Calculated properties

Crystal; Space group; Functional; Result
Ti5AlPb2; I4/mcm, #140; r²SCAN; "shortest Al–Al bond length 2.58 Å; shortest Ti–Ti bond length 2.58 Å; minimum titanium–aluminum bond distance d_min 2.76 Å; minimum titanium–lead bond distance d_min 2.82 Å"
Mg2FeTaO6; P21/m, #11; r²SCAN+U; "minimum tantalum–oxygen bond distance d_min 1.96 Å; minimum magnesium–oxygen bond distance d_min 2.01 Å; minimum iron–oxygen bond distance d_min 2.02 Å"
Sm3HoO6; R-3, #148; r²SCAN; "minimum holmium–oxygen bond distance d_min 2.23 Å; minimum samarium–oxygen bond distance d_min 2.28 Å"
Na4RhPu3S8; R-3m, #166; r²SCAN; "minimum rhodium–sulfur bond distance d_min 2.52 Å; minimum plutonium–sulfur bond distance d_min 2.76 Å; minimum sodium–sulfur bond distance d_min 2.86 Å"
ScFe2SiC; Cmcm, #63; r²SCAN; "minimum iron–carbon bond distance d_min 1.78 Å; minimum iron–silicon bond distance d_min 2.31 Å; minimum scandium–carbon bond distance d_min 2.45 Å"
Rb2NpZrO6; Fm-3m, #225; r²SCAN+U; "minimum neptunium–oxygen bond distance d_min 2.09 Å; minimum zirconium–oxygen bond distance d_min 2.12 Å; minimum rubidium–oxygen bond distance d_min 2.98 Å"
Cs2Np2SnSe6; C2/m, #12; r²SCAN+rVV10; "minimum neptunium–selenium bond distance d_min 2.84 Å; minimum tin–selenium bond distance d_min 2.96 Å; minimum cesium–selenium bond distance d_min 3.60 Å"
La3Mg3Co2; C2/m, #12; r²SCAN; "minimum lanthanum–cobalt bond distance d_min 2.33 Å; minimum magnesium–cobalt bond distance d_min 2.66 Å; minimum lanthanum–magnesium bond distance d_min 3.31 Å"
Ba3AgBi2O9; P-3m1, #164; r²SCAN; "minimum bismuth–oxygen bond distance d_min 2.10 Å; minimum silver–oxygen bond distance d_min 2.15 Å; minimum barium–oxygen bond distance d_min 2.95 Å"
TlSnBr5; C2/c, #15; r²SCAN+rVV10; "minimum tin–bromine bond distance d_min 2.56 Å; minimum thallium–bromine bond distance d_min 3.30 Å"
CaYMgZn; P4mm, #99; r²SCAN; "minimum yttrium–zinc bond distance d_min 3.05 Å; minimum calcium–zinc bond distance d_min 3.21 Å; minimum yttrium–magnesium bond distance d_min 3.32 Å"
Zr4Co2In5; P2/m, #10; r²SCAN; "shortest Co–Co bond length 2.60 Å; minimum zirconium–cobalt bond distance d_min 2.61 Å; minimum cobalt–indium bond distance d_min 2.80 Å; shortest In–In bond length 2.96 Å"
Ca2PaIr2; C2/c, #15; r²SCAN; "minimum protactinium–iridium bond distance d_min 2.60 Å; minimum calcium–iridium bond distance d_min 3.06 Å"
BaCa2Zn; P4/mmm, #123; r²SCAN; "minimum calcium–zinc bond distance d_min 3.21 Å; shortest Ba–Ba bond length 3.80 Å"
YSc6Zr2; P-6m2, #187; r²SCAN; "shortest Sc–Sc bond length 3.05 Å; minimum scandium–zirconium bond distance d_min 3.15 Å; shortest Y–Y bond length 3.32 Å"
SrPdCuSb2; P4/nmm, #129; r²SCAN; "minimum copper–antimony bond distance d_min 2.57 Å; minimum palladium–antimony bond distance d_min 2.70 Å; minimum strontium–palladium bond distance d_min 3.44 Å"
Ba3Pd2P2; Immm, #71; r²SCAN+rVV10; "minimum palladium–phosphorus bond distance d_min 2.44 Å; minimum barium–palladium bond distance d_min 3.05 Å; minimum barium–phosphorus bond distance d_min 3.35 Å"
Na2LiPbBr5; Cmc21, #36; r²SCAN+rVV10; "minimum lithium–bromine bond distance d_min 2.42 Å; minimum sodium–bromine bond distance d_min 2.89 Å; minimum lead–bromine bond distance d_min 3.00 Å"
Sc2Se; Pnma; r²SCAN; minimum scandium–selenium bond distance d_min 2.75 Å
Li2W(PO4)2; P21/c, #14; r²SCAN+U; "minimum phosphorus–oxygen bond distance d_min 1.49 Å; minimum lithium–oxygen bond distance d_min 1.82 Å; minimum tungsten–oxygen bond distance d_min 2.03 Å"
BiMnBr5; C2/c, #15; r²SCAN+U+rVV10; "minimum manganese–bromine bond distance d_min 2.51 Å; minimum bismuth–bromine bond distance d_min 2.85 Å"
(NH4)2TiF6; P-3m1, #164; r²SCAN+rVV10; "minimum nitrogen–hydrogen bond distance d_min 1.02 Å; minimum titanium–fluorine bond distance d_min 1.87 Å"
MgSc2I6; C2/m, #12; r²SCAN+rVV10; "minimum magnesium–iodine bond distance d_min 2.89 Å; minimum scandium–iodine bond distance d_min 2.91 Å"
Y8BSe4S3; R-3m, #166; r²SCAN; "minimum yttrium–boron bond distance d_min 2.59 Å; minimum yttrium–sulfur bond distance d_min 2.74 Å; minimum yttrium–selenium bond distance d_min 2.89 Å"